DFT results

1. low quartz (silica), substitutional Sn impurity at the Si site paired with a substitutional Sn impurity at the Si site, charge -1, spin 1/2, about C1 symmetry, nucleus: Si with 4 O at 1.59 to 1.62 Å, 4.89 Å from the atom with the most spin: r2SCAN on HSE06 geometries (remark: a lower, rearranged state exists) net spin on the atom (in its Voronoi cell) 0.006 electrons
2. m-hafnium oxide, substitutional S impurity at the O site paired with an interstitial Cu atom, charge +2, spin 1/2, on the O site with 3 Hf at a mean 2.08 Å, about C1 symmetry, nucleus: Hf with 7 O at 2.04 to 2.20 Å, 3.0 Å from the atom with the most spin: r2SCAN on HSE06 geometries net spin on the atom (in its Voronoi cell) -0.002 electrons
3. zinc blende silicon carbide, substitutional Zn impurity at the Si site, 3C polytype, charge +1, spin 3/2, about Td symmetry, nucleus: Si with 4 C at 1.88 to 1.89 Å, 4.64 Å from the atom with the most spin, mean of 12 alike: HSE06 hybrid DFT net spin on the atom (in its Voronoi cell) 0.004 electrons, net p spin on the atom (in its PAW sphere) 0.002 electrons, net d spin on the atom (in its PAW sphere) 0.001 electrons
4. zinc blende indium phosphide (F-43m), substitutional S impurity at the P site paired with an In vacancy, charge 0, spin 1, about Cs symmetry, nucleus: In with 4 P at 2.55 to 2.57 Å, 2.55 Å from the atom with the most spin, mean of 2 alike: r2SCAN on HSE06 geometries (remark: the ground state is unsure) net spin on the atom (in its Voronoi cell) 0.004 electrons
5. baddeleyite (zirconia), substitutional Nb impurity at the Zr site paired with an interstitial H atom, charge +1, spin 1/2, about C1 symmetry, nucleus: Zr with 7 O at 2.05 to 2.26 Å, 3.41 Å from the atom with the most spin: HSE06 hybrid DFT net spin on the atom (in its Voronoi cell) 0.007 electrons, net s spin on the atom (in its PAW sphere) 0.002 electrons, net d spin on the atom (in its PAW sphere) 0.005 electrons
6. wurtzite GaN (P63mc), Pb on Ga's site, charge 0, spin 1/2, about C3v symmetry, nucleus: Pb with 4 N at 2.23 to 2.25 Å, part of the defect, 2.25 Å from the atom with the most spin: r2SCAN on HSE06 geometries net spin on the atom (in its Voronoi cell) 0.184 electrons
7. germanium-I, interstitial Zn atom, at the measured lattice, charge +1, spin 1/2, about Td symmetry, nucleus: Ge with 4 Ge at 2.44 to 2.45 Å, 4.71 Å from the atom with the most spin, mean of 12 alike: HSE06 hybrid DFT (remark: probably depends on the cell's size) net spin on the atom (in its Voronoi cell) 0.008 electrons, net s spin on the atom (in its PAW sphere) 0.001 electrons, net p spin on the atom (in its PAW sphere) 0.004 electrons
8. HfZrO4 (Pc), F on O's site next to Y on Hf's site, polar orthorhombic phase, Hf and Zr in alternate (001) planes, charge +1, spin 1/2, on the O site with 2 Hf and 1 Zr at a mean 2.11 Å, about C1 symmetry, nucleus: Hf with 7 O at 2.00 to 2.25 Å, 3.13 Å from the atom with the most spin: DD-PBE0 on HSE06 geometries (remark: a lower, rearranged state exists) net spin on the atom (in its Voronoi cell) -0.006 electrons
9. cubic diamond (carbon), Mg–vacancy pair, charge +1, spin 3/2, about C2h symmetry, nucleus: C with 4 C at 1.53 to 1.54 Å, 2.41 Å from the atom with the most spin, mean of 4 alike: r2SCAN on HSE06 geometries (remark: a state with opposed spins is lower; the ground state is unsure) net spin on the atom (in its Voronoi cell) 0.038 electrons
10. 3C-gallium phosphide, substitutional Nb impurity at the Ga site, charge +1, spin 1/2, about D2d symmetry, nucleus: P with 4 Ga at 2.35 to 2.36 Å, 4.55 Å from the atom with the most spin, mean of 4 alike: r2SCAN on HSE06 geometries net spin on the atom (in its Voronoi cell) 0.002 electrons
11. zinc blende Si0.5Ge0.5 (F-43m), substitutional Zn impurity at the Si site, an ordered alloy, charge 0, spin 1, about C3v symmetry, nucleus: Ge with 1 Zn at 2.37 Å and 3 Si at 2.39 Å, 3.99 Å from the atom with the most spin: DD-PBE0 on HSE06 geometries (remark: probably depends on the cell's size) net spin on the atom (in its Voronoi cell) 0.015 electrons
12. tetragonal rutile tin dioxide, substitutional Mo impurity at the Sn site, charge 0, spin 1, about C2h symmetry, nucleus: Sn with 6 O at 2.05 to 2.07 Å, 3.72 Å from the atom with the most spin, mean of 2 alike: HSE06 hybrid DFT net spin on the atom (in its Voronoi cell) 0.003 electrons, net s spin on the atom (in its PAW sphere) 0.003 electrons, net p spin on the atom (in its PAW sphere) 0.001 electrons, net d spin on the atom (in its PAW sphere) 0.001 electrons
13. ZB gallium arsenide, substitutional B impurity at the Ga site paired with a Ga vacancy, charge -1, spin 1, about Cs symmetry, nucleus: As with 3 Ga at 2.44 to 2.46 Å, 3.78 Å from the atom with the most spin, mean of 2 alike: r2SCAN on HSE06 geometries net spin on the atom (in its Voronoi cell) 0.327 electrons
14. beta-gallium oxide, substitutional F impurity at the O site paired with a substitutional Li impurity at the Ga site, charge +1, spin 1, on the Ga site with 4 O at a mean 1.84 Å and the O site with 3 Ga at a mean 1.91 Å, about Cs symmetry, nucleus: Ga with 6 O at 1.93 to 2.07 Å, 2.01 Å from the atom with the most spin, mean of 2 alike: DD-PBE0 on HSE06 geometries net spin on the atom (in its Voronoi cell) -0.006 electrons
15. 2H-aluminum nitride, substitutional Y impurity at the Al site paired with a N vacancy, charge +2, spin 1/2, about Cs symmetry, nucleus: Y with 4 N at 2.14 to 2.83 Å, part of the defect, 3.16 Å from the atom with the most spin: r2SCAN on HSE06 geometries net spin on the atom (in its Voronoi cell) 0.203 electrons
16. cubic yttrium oxide (Ia-3), substitutional Ca impurity at the Y site paired with a substitutional Zr impurity at the Y site, charge -1, spin 1/2, on the Y site with 6 O at a mean 2.28 Å and the Y site with 6 O at a mean 2.28 Å, about C1 symmetry, nucleus: Zr with 6 O at 2.14 to 2.29 Å, part of the defect and with the most spin: DD-PBE0 on HSE06 geometries net spin on the atom (in its Voronoi cell) 0.232 electrons
17. hexagonal lanthanum oxide, substitutional Si impurity at the La site paired with an O vacancy, charge +2, spin 1/2, on the O site with 6 La at a mean 2.73 Å, about Cs symmetry, nucleus: La with 6 O at 2.32 to 2.70 Å, 4.14 Å from the atom with the most spin, mean of 2 alike: HSE06 hybrid DFT net spin on the atom (in its Voronoi cell) 0.099 electrons, net s spin on the atom (in its PAW sphere) 0.002 electrons, net p spin on the atom (in its PAW sphere) 0.007 electrons, net d spin on the atom (in its PAW sphere) 0.013 electrons, net f spin on the atom (in its PAW sphere) 0.005 electrons
18. zircon-type hafnium silicate, substitutional Mn impurity at the Hf site, charge +2, spin 5/2, about Cs symmetry, nucleus: Hf with 8 O at 2.07 to 2.34 Å, 3.37 Å from the atom with the most spin: HSE06 hybrid DFT net spin on the atom (in its Voronoi cell) 0.001 electrons
19. diamond cubic silicon (Fd-3m), substitutional Pt dopant paired with a substitutional Sn dopant, charge -1, spin 1/2, about C1 symmetry, nucleus: Si with 4 Si at 2.36 to 2.37 Å, 3.83 Å from the atom with the most spin, mean of 2 alike: PBEsol on HSE06 geometries (remark: not a gapped ground state in this method; sensitive to the k-mesh) net spin on the atom (in its Voronoi cell) 0.018 electrons
20. α-alumina, substitutional Si impurity at the Al site paired with a substitutional Zr impurity at the Al site, charge +1, spin 1/2, about C1 symmetry, nucleus: Si with 6 O at 1.69 to 1.91 Å, part of the defect, 3.31 Å from the atom with the most spin: PBEsol on HSE06 geometries (remark: this charge is never the stable one) net spin on the atom (in its Voronoi cell) 0.015 electrons
21. disilicon dinitride oxide (Cmc21), substitutional P impurity at the Si site paired with a substitutional P impurity at the Si site, charge -1, spin 1/2, about C1 symmetry, nucleus: P with 1 O at 1.62 Å and 1 N at 1.73 Å, part of the defect and with the most spin: r2SCAN on HSE06 geometries (remark: this charge is never the stable one) net spin on the atom (in its Voronoi cell) 0.677 electrons